According to r2SCAN+D4, S6O18 in No. 148 has a magnetic moment per atom of 0.00 μB/atom.